1. BaSiP₂O₈ in C2/m: DD-r2SCANH calculated VBM–CBM gap 9.58 eV
2. SrSnS₂ in P4/mmm: optB88-vdW calculated VBM–CBM gap 0.17 eV